First-principles data

| Crystal | Space group | System | Method | Result |
|---|---|---|---|---|
| CaTi3Bi4 | Fmmm | - | r²SCAN | mean ε2 of the transitions between bands from 800 to 2500 nm 26.9; mean absorption of a small sphere in water from 700 to 1350 nm 3.6 μm² per μm³; mean absorption of a small sphere in water from 400 to 700 nm 14.2 μm² per μm³ |
| B20 MnSi | P2_13 | - | r²SCAN | mean ε2 of the transitions between bands from 800 to 2500 nm 31.0; mean absorption of a small sphere in water from 700 to 1350 nm 5.5 μm² per μm³; mean absorption of a small sphere in water from 400 to 700 nm 12.9 μm² per μm³ |
| AuCu3-type LuPd3 | - | - | r²SCAN | mean ε2 of the transitions between bands from 800 to 2500 nm 7.7; mean absorption of a small sphere in water from 700 to 1350 nm 8.0 μm² per μm³; mean absorption of a small sphere in water from 400 to 700 nm 7.7 μm² per μm³ |
| η2-CuAl | C2/m | - | r²SCAN | mean ε2 of the transitions between bands from 800 to 2500 nm 19.6; mean absorption of a small sphere in water from 700 to 1350 nm 6.3 μm² per μm³; mean absorption of a small sphere in water from 400 to 700 nm 10.7 μm² per μm³ |
| L21 Ru2FeSi | - | - | r²SCAN | mean ε2 of the transitions between bands from 800 to 2500 nm 16.5; mean absorption of a small sphere in water from 700 to 1350 nm 4.5 μm² per μm³; mean absorption of a small sphere in water from 400 to 700 nm 8.3 μm² per μm³ |
| Tb3Pt4Ga7 | C2/m | - | r²SCAN | mean ε2 of the transitions between bands from 800 to 2500 nm 48.8; mean absorption of a small sphere in water from 700 to 1350 nm 4.1 μm² per μm³; mean absorption of a small sphere in water from 400 to 700 nm 17.7 μm² per μm³ |
| Zr2Mo2C3 | R-3m | - | r²SCAN | mean ε2 of the transitions between bands from 800 to 2500 nm 27.0; mean absorption of a small sphere in water from 700 to 1350 nm 6.9 μm² per μm³; mean absorption of a small sphere in water from 400 to 700 nm 12.1 μm² per μm³ |
| Ti5Si3 | P63/mcm | - | r²SCAN | mean ε2 of the transitions between bands from 800 to 2500 nm 33.3; mean absorption of a small sphere in water from 700 to 1350 nm 4.1 μm² per μm³; mean absorption of a small sphere in water from 400 to 700 nm 16.2 μm² per μm³ |
| Pd2Te | Pnma | - | r²SCAN | mean ε2 of the transitions between bands from 800 to 2500 nm 38.3; mean absorption of a small sphere in water from 700 to 1350 nm 5.7 μm² per μm³; mean absorption of a small sphere in water from 400 to 700 nm 22.1 μm² per μm³ |
| FeAl5 | I4/mcm | - | r²SCAN | mean ε2 of the transitions between bands from 800 to 2500 nm 35.0; mean absorption of a small sphere in water from 700 to 1350 nm 3.7 μm² per μm³; mean absorption of a small sphere in water from 400 to 700 nm 8.0 μm² per μm³ |
| CoB | Pnma | wavelength: 633, thickness: 10 | GGA-PBEsol | mean ε2 of the transitions between bands from 800 to 2500 nm 45.8 |
| Co2TiSi | Fm-3m | - | r²SCAN | mean ε2 of the transitions between bands from 800 to 2500 nm 9.1; mean absorption of a small sphere in water from 700 to 1350 nm 3.02 μm² per μm³; mean absorption of a small sphere in water from 400 to 700 nm 4.0 μm² per μm³ |